Sn2Se [#194] | HSE06 hybrid DFT (remark: doubtful) | density of states N(E) averaged over approximately EF ± 0.2 eV: 0.414 states/eV per atom